Al$_3$BiO$_6$ (space group No. 146); PBEsol; crystallographic density D$_x$: 6.406 g cm⁻³; mean nearest-neighbour (NN) spacing: 1.926 angstrom; a-axis lattice constant: 5.088 angstrom; lattice constant c: 13.38 angstrom; mean bond length at the Al site for 6-fold coordination: 1.946 angstrom